{"compound": "regular network Al-O bond near the interface of a-In₃GaZn₂O₈ with an a-Al₂O₃ overlayer", "system": "2.8 Å into the amorphous Al2O3 from interface 2, total charge 0, reaction: Al-O + H2 → Al-H + H-O", "method": "HISS", "remark": "one path at one site in one model; the products have a lower arrangement; not checked against measurements", "energy of the final state relative to the neutral site alone and H2 in the gas [eV]": 1.85}
{"compound": "initially clean Ir(111) after adsorption of 15.7 F atoms per nm²", "system": "removal of one surface atom as IrF4(g), 0.76 nm² supercell", "method": "rev-vdW-DF2//r2SCAN+rVV10", "remark": "not checked against measurements; an upper bound", "removal energy (at the easiest site found, with any ligands taken from the surface) [eV]": 4.01}
{"compound": "gaseous Co(OC6H5)(CO)2", "method": "PBE0-D3(BJ)//ωB97X-D3(BJ)", "remark": "a ground state's spin is unsure", "energy of the singlet relative to the triplet [kJ/mol]": 9.7}
{"compound": "the gas-phase insertion RhCl(CO)2 + SiF2 → Rh(SiClF2)(CO)2", "method": "ωB97X-D3(BJ)", "transition-state entropy at 298 K and 1 bar (relative to the separated reactants, singlet path, step 2 of 2) [J/(mol K)]": -176.1, "zero-point contribution to the transition-state enthalpy (relative to the separated reactants, singlet path, step 2 of 2) [kJ/mol]": 4.3}
{"compound": "pristine Ru(0001)", "system": "reaction HfCp(NMe2)3 → Hf(C5H5)(NMe2)2* + NMe2* (HfCp(NMe2)3 = (cyclopentadienyl)tris(dimethylamido)hafnium) at a full inhibitor layer of hexafluoroacetylacetone (enol) (bound by Hhfac → C5HO2F6* + ½ H2; 2.5 per nm²), 1.57 nm² supercell, gas pressure 10 Pa", "method": "transition-state theory on r2SCAN+rVV10", "remark": "not checked against measurements; from a constrained structure, not a true saddle; the final products' energy is unknown; the inhibitors move aside, over an unknown barrier; with estimated vibrations", "log10 of the net rate per site in s⁻¹, ignoring competing reactions (150 °C)": -28.2, "log10 of the net rate per site in s⁻¹, ignoring competing reactions (250 °C)": -24.2, "log10 of the net rate per site in s⁻¹, ignoring competing reactions (350 °C)": -21.4}
{"compound": "Ag1 Sn1 Y1", "space_group": "P6₃mc", "system": "cell and coordinates from the r²SCAN meta-GGA", "method": "PBEsol", "mean Fermi velocity [×10⁵ m/s]": 5.38}
{"compound": "gas-phase reaction Ti(iPr)(OMe)3 → TiH(OMe)3 + propene", "method": "transition-state theory on ωB97M(2)//PBE0-D3(BJ)", "remark": "not checked against measurements", "log10 of the high-pressure rate constant in s⁻¹ (200 °C)": -4.0, "log10 of the high-pressure rate constant in s⁻¹ (300 °C)": -1.1, "log10 of the high-pressure rate constant in s⁻¹ (400 °C)": 1.1}
{"compound": "180° domain wall on the (101̄0) plane in wurtzite Ga₀.₉₁₇La₀.₀₈₃N", "system": "zigzag-type IDB*, one random solid-solution snapshot, N = 216 sites", "method": "r2SCAN+rVV10", "mean bond length of Ga (inside a domain) [Å]": 1.959, "mean bond length of La (inside a domain) [Å]": 2.318, "mean bond length of Ga (at the wall) [Å]": 1.953, "mean bond length of La (at the wall) [Å]": 2.386}
{"compound": "α-cristobalite SiO₂ (101) with silanol number αOH = 4.9 nm⁻² (single silanols)", "system": "C atom (bonded to 3 H and N; one of 6 alike) of intact adsorbed Ga(NMe2)3, adsorption density 0.61 nm⁻²", "method": "HSE06 ΔSCF on r2SCAN+rVV10 geometries", "remark": "its lab check passed, but had no case like this; at best metastable, as a reacted form is lower", "core-level C 1s binding energy (from the vacuum level of the adsorbate-free surface, calibrated to one measured line) [eV]": 291.28}
{"compound": "gas-phase reaction Co(acac)(cod) + NH3 → Co(NH2)(cod) + Hacac", "system": "acac: acetylacetonato, cod: 1,5-cyclooctadiene", "method": "r2SCAN-D4//PBE0-D3(BJ)", "remark": "not checked against measurements; a ground state's spin is unsure", "reaction enthalpy at 298 K [kJ/mol]": 144.0}
{"compound": "Si", "system": "substitutional Nb dopant, global-minimum configuration found for each charge state", "method": "HSE06", "transition level above the valence band top at a hydrostatic volume change of -1.5% (+1/0) [eV]": 0.503, "transition level above the valence band top at a hydrostatic volume change of +1.5% (+1/0) [eV]": 0.318, "transition level above the valence band top at -2% biaxial strain in the (001) plane in the most favourable orientation (+1/0) [eV]": 0.391, "transition level above the valence band top at +2% biaxial strain in the (001) plane in the most favourable orientation (+1/0) [eV]": 0.050, "transition level above the valence band top at -1% strain under uniaxial stress along [110] in the most favourable orientation (+1/0) [eV]": 0.407, "transition level above the valence band top at +1% strain under uniaxial stress along [110] in the most favourable orientation (+1/0) [eV]": 0.377}
{"compound": "dissociative electron capture by gaseous Mo(C₂H₄)(CO)₂ to form the Mo(CO)₂⁻ anion and neutral C₂H₄", "method": "r2SCAN-D4//ωB97X-D3(BJ)", "remark": "not checked against measurements", "thermochemical threshold energy at 0 K [eV]": 0.60}
{"compound": "amorphous Si3N4 with 4.3 NH2 and 4.3 NH per nm²", "system": "reaction N-H* + Ti(NMe2)4 → N-Ti(NMe2)3* + HNMe2 (Ti(NMe2)4 = tetrakis(dimethylamido)titanium) at a full inhibitor layer of acetylacetone (enol) (bound by Hacac + NH2* → C5H7O2* + NH3; 3.4 per nm²), 1.16 nm² cell, gas at 10 Pa", "method": "transition-state theory on ωB97M-V//r2SCAN+rVV10", "remark": "not checked against measurements; from a constrained structure, not a true saddle; its edge-sharing tetrahedra may be unusually reactive; one patch of a glass that a learned potential made; the final products' energy is unknown; the slab has a lower form; with estimated vibrations", "log10 of the net rate per site in s⁻¹, ignoring competing reactions (150 °C)": -78.8, "log10 of the net rate per site in s⁻¹, ignoring competing reactions (250 °C)": -64.5, "log10 of the net rate per site in s⁻¹, ignoring competing reactions (350 °C)": -54.8}
{"compound": "cristobalite-like GeSe₂", "space_group": "I4̄2d", "system": "Cr dopant on a Ge site", "method": "HSE06", "remark": "a charge may not be stable; this method missed its lab check", "highest stable charge [e]": 1}
{"compound": "a free-standing (101) film of 6 cation layers cut from rutile (P42/mnm) TiO2", "system": "2×1 cell, with 2 × (O replaced by 2 F) on each face per 50 Å² cell", "method": "r2SCAN+rVV10", "remark": "not checked against measurements", "mean bond length in cation layer 1 (counted from the surface, mean of both faces) [Å]": 1.878, "mean bond length in cation layer 2 (counted from the surface, mean of both faces) [Å]": 1.944, "mean bond length in cation layer 3 (counted from the surface, mean of both faces) [Å]": 1.953}
{"compound": "Ga1 In1 O4 Zn1", "space_group": "R3m", "system": "Hf dopant on a Ga site, ordered structure, charge state +1, phonon-carrier scattering neglected, defect concentration 1×10²⁰ cm⁻³, directionally averaged", "method": "r2SCAN + T-matrix and Boltzmann transport", "remark": "this method missed its lab check on dopants that give free carriers; the defect's scattering is probably a little low; the real, disordered material conducts heat much less well", "lattice thermal conductivity at 300 K (free paths limited by boundaries to 20 nm) [W/(m K)]": 5.13, "lattice thermal conductivity at 300 K (free paths limited by boundaries to 100 nm) [W/(m K)]": 8.76, "lattice thermal conductivity at 300 K (free paths limited by boundaries to 1000 nm) [W/(m K)]": 14.6}
{"compound": "gas-phase reaction ZnH(iBu) → ZnH + iBu", "method": "a collision-limit estimate on ωB97M-V//PBE0-D3(BJ)", "remark": "not checked against measurements", "log10 of an upper bound on the high-pressure rate constant in s⁻¹ (200 °C)": -13.6, "log10 of an upper bound on the high-pressure rate constant in s⁻¹ (300 °C)": -8.0, "log10 of an upper bound on the high-pressure rate constant in s⁻¹ (400 °C)": -4.0}
{"compound": "Al1 N1", "system": "O at an interstitial site, charge state +1, 1 unpaired electron, free-carrier scattering neglected, defect concentration 1×10²⁰ cm⁻³, directionally averaged", "method": "PBEsol (partly with r2SCAN force constants) + T-matrix and Boltzmann transport", "remark": "the same calculation in r2SCAN missed its lab check on dopants that give free carriers; the defect's scattering is probably a little low; leaves out scattering by the defect's spin or reorientation", "lattice thermal conductivity at 300 K (free paths limited by boundaries to 20 nm) [W/(m K)]": 27.7, "lattice thermal conductivity at 300 K (free paths limited by boundaries to 100 nm) [W/(m K)]": 56.7, "lattice thermal conductivity at 300 K (free paths limited by boundaries to 1000 nm) [W/(m K)]": 97.4}
{"compound": "[IrCl₂(H₂O)₄]+ in aqueous media", "system": "singlet with an octahedral ligand arrangement", "method": "ωB97M-V/SMD//B3LYP-D4 with 12 explicit outer waters", "total intrinsic atomic orbital charge on the outer waters [e]": 0.56}
{"compound": "amorphous Al₂O₃ with 7.2×10¹⁴ OH/cm²", "system": "Mo(CO)6 adsorbed on a full inhibitor layer of 1,3-dimethylimidazol-2-ylidene (bound by IMe → IMe*; 0.9 per nm²), surface cell area 1.11 nm²", "method": "ωB97M-V//r2SCAN+rVV10", "remark": "not checked against measurements; one patch of a glass that a learned potential made; the slab has a lower form", "molecular adsorption energy (negative if bound) [eV]": -0.90}
{"compound": "Cu", "space_group": "Fm3̄m", "system": "Ni_Cu at the ESF on the (111) plane", "method": "RPBE on r2SCAN geometries", "remark": "not checked against measurements", "segregation energy (on the site nearest the fault plane, negative if bound) [eV]": 0.013, "segregation energy (on the lowest site near the fault, negative if bound) [eV]": 0.005}
{"compound": "clean TiN (100) facet", "system": "inhibitor layer of butylsilane (bound by SiH3(nBu) → SiC4H11* + ½ H2), surface cell area 1.78 nm²", "method": "rev-vdW-DF2//r2SCAN+rVV10", "remark": "r2SCAN+rVV10 missed its lab check on layers' densities and losses; its electronic state is in doubt; the full layer is unfavourable at 200 °C and 100 Pa", "saturation coverage (until sites run out or further molecules gain over 0.5 eV less than the first) [molecules per nm²]": 5.6}
{"compound": "Al1 Rh1", "space_group": "Pm3̄m", "system": "Rh self-interstitial", "method": "r²SCAN", "remark": "this method missed its lab check on diffusion in compounds", "migration barrier [eV]": 0.43, "activation energy of diffusion, formation plus migration (stoichiometric crystal at 300 °C) [eV]": 7.86}
{"compound": "a single Al adatom on Ti(0001)", "method": "transition-state theory on RPBE with PBEsol's prefactor", "remark": "the same calculation in r2SCAN+rVV10 missed its lab check on barriers; only a scale, as the barrier is under 3 kT", "rate per path of hopping in the easiest direction (100 °C) [s⁻¹]": 2.8e+11, "rate per path of hopping in the easiest direction (250 °C) [s⁻¹]": 6.1e+11, "rate per path of hopping in the easiest direction (400 °C) [s⁻¹]": 9.5e+11}
{"compound": "Nb", "space_group": "Im3̄m", "system": "isolated 1.83 nm thick (100) slab, d = 11 ML, current parallel to [001], T = 300 K", "method": "PBEsol + non-self-consistent spin-orbit coupling on rescaled r2SCAN geometries", "remark": "not checked against measurements", "ballistic conductance per width (Fermi level shifted by -0.2 eV) [G₀/nm]": 36.6, "ballistic conductance per width (Fermi level shifted by -0.1 eV) [G₀/nm]": 33.9, "ballistic conductance per width (Fermi level shifted by +0.1 eV) [G₀/nm]": 24.6, "ballistic conductance per width (Fermi level shifted by +0.2 eV) [G₀/nm]": 22.3}
{"compound": "transition state of the gas-phase ligand exchange Ir(acac)(CO)2 + Al(C2H5)3 → Ir(C2H5)(CO)2 + Al(C2H5)2(acac)", "system": "singlet path; acac: acetylacetonate", "method": "ωB97X-D3(BJ)", "magnitude of the imaginary frequency [cm-1]": 108, "total Hirshfeld charge on the first reactant's atoms [e]": 0.23}
{"compound": "gas-phase reaction SiCl(CH3)3 + Si(OH)(OSiH3)3 → Si(OH)(CH3)3 + SiCl(OSiH3)3", "system": "second reactant: a molecular model of a lone silanol; surface modeled: silica", "method": "transition-state theory with Eckart tunneling on ωB97M-V//ωB97X-D3(BJ)", "remark": "not checked against measurements; a lower saddle may exist", "log10 of the rate constant in cm³ molecule⁻¹ s⁻¹ (100 °C, high-pressure limit)": -30.7, "log10 of the rate constant in cm³ molecule⁻¹ s⁻¹ (200 °C, high-pressure limit)": -27.9, "log10 of the rate constant in cm³ molecule⁻¹ s⁻¹ (300 °C, high-pressure limit)": -26.0, "log10 of the rate constant in cm³ molecule⁻¹ s⁻¹ (400 °C, high-pressure limit)": -24.6}
{"compound": "baddeleyite (ZrO₂)", "system": "Sn diffusing interstitially, path: the lowest for long-range travel along one line, charge +4", "method": "r²SCAN", "remark": "not checked against measurements", "migration barrier [eV]": 2.33, "migration volume (positive if pressure raises the barrier) [Å³]": 7.0, "slope of the migration barrier with tensile biaxial strain in the (001) plane [meV/%]": -79, "slope of the migration barrier with tensile strain under uniaxial stress along [100] [meV/%]": -72}
{"compound": "K_Ba substitutional defect at the 180° DW on (100) in tetragonal BaTiO₃", "system": "SrTiO₃-clamped a and b axes, net charge -1 on the defect, crystal coordinates (0, 0, 0) in the non-polar parent cell, defect density on the wall 1 per 65 Å²", "method": "r2SCAN+rVV10", "remark": "not checked against measurements; uncorrected for its images' field, which can attract the wall", "binding energy to the wall (positive if they attract) [eV]": 0.000, "size of its energy difference between the two domains [eV]": 0.000}
{"compound": "monoclinic HfO2", "space_group": "P21/c", "system": "interstitial Ti, net spin 1 μB at charge -1 and 0 μB at charge -2", "method": "HISS + one-dimensional multiphonon theory with HSE06 coupling", "remark": "such values missed their lab check badly, and real capture can be far faster", "direct multiphonon capture cross-section at 300 K (electron capture at charge -1) [cm²]": 4.6e-18}
{"compound": "Pd adatom on the Pd-terminated (112̄0) surface of Fe₂P-type Pd₂Si", "system": "without reconstruction, thermodynamically most stable termination", "method": "r²SCAN", "remark": "this method missed its lab check on pure metals' adatoms; a lower path may exist; this ideal face wouldn't be stable in equilibrium; the crystal distorts easily, so it may depend on the cell", "migration barrier (across [001]) [eV]": 1.21}
{"compound": "Nb(SH)₄⁺ + SH + 2e⁻ channel in electron ionization of gas-phase Nb(SH)₅", "method": "B2GP-PLYP-D3(BJ)//ωB97X-D3(BJ)", "remark": "not checked against measurements", "thermochemical threshold energy at 0 K [eV]": 9.33}